DFT results

According to r²SCAN, Cs2NaAu3(CN)6 (space group P63/mmc) has an enthalpy of formation of -0.14 eV per atom.